Calculated properties

Ru (space group P63/mmc), free-standing 1.17 nm thick (10-10) film, 10 atomic layers, both faces Ru-terminated and cut 0.78 Å above the next layer, with 8.7 H atoms/nm² adsorbed in an ordered layer on the top face
functional: r2SCAN
remark: magnetic here, unlike the bulk, perhaps spuriously
height of H above the film's highest atom: 0.97 Å
shortest distance from adsorbed H to Ru: 1.82 Å

Sc₂O₃ in the amorphous state, one Ne atom
functional: transition-state theory on rev-vdW-DF2 on r2SCAN+rVV10 geometries
remark: not checked against measurements; a learned potential made the glass; uncertain by an order of magnitude or more; a real film may be far more permeable; in some cells one of the path's saddles is unconfirmed, so the barrier may be too low, or a lower path may be missing, or the gas only turns or shifts at the saddle
log10 of the permeability in mol/(m s Pa) (dilute gas, 25 °C, median over 5 cells): -60.9
log10 of the permeability in mol/(m s Pa) (dilute gas, 200 °C, median over 5 cells): -43.6
log10 of the permeability in mol/(m s Pa) (dilute gas, 400 °C, median over 5 cells): -34.8

aqueous complex formation ([Hf(OH)₂(H₂O)₆]^2+ + C₄H₆O₅ = [Hf(C₄H₄O₅)(H₂O)₅]^2+ + 3 H₂O), ligand, in any protonation state: L-malate
functional: PBE0-D3(BJ)/SMD//B3LYP-D4 with no outer waters
remark: not checked against measurements, and ωB97M-V/SMD's mean absolute error on binding constants is 9.3 log units
log10 of the equilibrium constant at 25 °C: 8.6

amorphous In-Ga oxide (In:Ga = 2:1), O atom (bonded to 4 In; 3.26 Å from the defect) at interstitial H (charge -1; as H on metal; nearest metals In at 1.7 Å, Ga at 2.6 Å, In at 2.8 Å, In at 3.0 Å and In at 3.4 Å)
functional: LAK on r2SCAN geometries
remark: such values missed their lab check; a learned potential made the glass; usually not the lowest form at this charge; includes a lasting rearrangement of the glass
quadrupole coupling C_Q of ¹⁷O: 3.83 MHz

interstitial H in amorphous In2O3 (in cells of 150 atoms)
functional: DD-PBE0
remark: a learned potential made the glass; not checked against measurements; some of its traps are shallow in r2SCAN, and may ionise in a larger cell
standard deviation over samples of the transition level (+1/-1, between each charge's most stable site): 0.26 eV

gas-phase protonolysis CpNi(NO) + HCOOH → Ni(HCOO)(NO) + CpH
functional: PBE0-D3(BJ)//ωB97X-D3(BJ)
remark: the same calculation in ωB97M-V missed its lab check on activation energies; spin-contaminated; part of the path wasn't followed, so the barrier may be higher
activation enthalpy at 298 K (from separated reactants, singlet path): 68.4 kJ/mol

transition state of the gas-phase protolysis RhCp(CO)2 + CH3SH → Rh(CH3S)(CO)2 + CpH, singlet PES
functional: ωB97X-D3(BJ)
magnitude of the imaginary frequency: 930 cm-1
total Hirshfeld charge on the first reactant's atoms: 0.00 e

amorphous gallium-zinc oxide (5:1 Ga:Zn), O atom (bonded to 4 Ga; 3.81 Å from the defect) at an O vacancy holding one H (charge +1; as H on metal; the missing O was bonded to 3 Ga; nearest metals Ga at 1.9 Å, Ga at 2.0 Å, Ga at 2.1 Å, Ga at 3.0 Å and Ga at 3.5 Å)
functional: r2SCAN
remark: such values missed their lab check; a learned potential made the glass
quadrupole coupling C_Q of ¹⁷O: 1.81 MHz
field-gradient asymmetry η: 0.79

a-HfO₂ on a-InGaZn₄O₇, model's only O atom bonded to two Hf and one Ga in the amorphous HfO2 in a stack
functional: PBEsol on HSE06 geometries
remark: atoms' shifts narrowly missed their lab check; one small model of the interface
initial-state O 1s binding-energy shift (relative to the mean line inside the amorphous HfO2): 0.24 eV

TiN(111), with a full layer of NH in the places of the next N, reaction N-TiI3* + NH3 → N-TiI2(NH2)* + HI (co-reactant's ligand exchange; following N-H* + TiI4 → N-TiI3* + HI; the grafted Ti is bonded to one N and two NH of the surface), slab model with a 0.93 nm² lateral cell
functional: r2SCAN+rVV10
remark: the reference surface isn't in its lowest form
length of the new Ti-N bond in the product: 1.88 Å
length of the new H-N bond in the product: 1.02 Å

α-quartz SiO2 (space group P3221), Ir on Si's site, charge -2, spin 1/2, about C1 symmetry, nucleus: O with 1 Si at 1.58 Å and 1 Ir at 1.98 Å, 1.98 Å from the atom with the most spin
functional: HSE06
net p spin on the atom (in its PAW sphere): 0.060 electrons

magnesium oxide (MgO), Na_Mg-Na_Mg associate, charge -1, spin 1/2, about C2v symmetry, nucleus: O with 6 Mg at 2.11 to 2.19 Å, 2.64 Å from the atom with the most spin
functional: PBEsol on HSE06 geometries
remark: HSE06, which gave the structure, may spread the hole too far
isotropic ¹⁷O hyperfine coupling a: -10.6 MHz
axial ¹⁷O hyperfine coupling b (A∥ = a + 2b): -24.0 MHz
quadrupole coupling eQVzz/h of ¹⁷O: -2.50 MHz
net spin on the atom (in its Voronoi cell): 0.155 electrons

amorphous In-Zn oxide (In:Zn = 1:2), Zn atom (bonded to 4 O at 1.90 to 2.15 Å), defect-free, quenched sample 5
functional: r2SCAN
remark: such values missed their lab check; a learned potential made the glass
quadrupole coupling C_Q of ⁶⁷Zn: 29.6 MHz
field-gradient asymmetry η: 0.70

a-HfO₂ on monolayer WSe₂, O vacancy with added H (charge +1; 1.9 Å into the amorphous HfO2 from the interface; nearest its centre are H at 0.0 Å, Hf at 2.2 Å and Hf at 2.2 Å) in a stack
functional: PBEsol on HSE06+D3(BJ) geometries
remark: atoms' shifts narrowly missed their lab check; one small model of the interface
initial-state O 1s binding-energy shift caused by the defect (one atom 2.9 Å from the defect's centre): 0.24 eV
initial-state O 1s binding-energy shift caused by the defect (one atom 3.3 Å from the defect's centre): 0.16 eV
initial-state Hf 4f binding-energy shift caused by the defect (one atom 3.4 Å from the defect's centre): 0.11 eV
initial-state O 1s binding-energy shift caused by the defect (one atom 3.5 Å from the defect's centre): 0.30 eV
initial-state Se 3d binding-energy shift caused by the defect (one atom 3.6 Å from the defect's centre): 0.12 eV
initial-state O 1s binding-energy shift caused by the defect (one atom 3.9 Å from the defect's centre, the lower in value of 2 sorts there): 0.22 eV

decomposition of surface-bound cyclo[CH(SiCl₃)CHCHCHCH] to surface cyclopentadienyl and surface SiCl₃ on Mo₅Si₃(110) terminated by Si
functional: RPBE//rev-vdW-DF2
remark: not checked against measurements
reaction energy (each species adsorbed separately): 0.25 eV

one oxygen atom introduced into the amorphous Ta₅₀Si₂₀N₃₀ structure, mean over configurations, site fraction ½ on the most stable site, ideal triplet O₂ gas reservoir
functional: PBEsol on rescaled r2SCAN geometries
remark: not checked against measurements; a most stable site has a host atom moved to another place, and a lower one may have been missed; the glass itself settled at a site, which makes this unsure; a site's energy may be too low, if the glass itself settled; a learned potential made the glass
log10 of the gas pressure in bar (25 °C): -118.0
log10 of the gas pressure in bar (100 °C): -92.4
log10 of the gas pressure in bar (400 °C): -47.1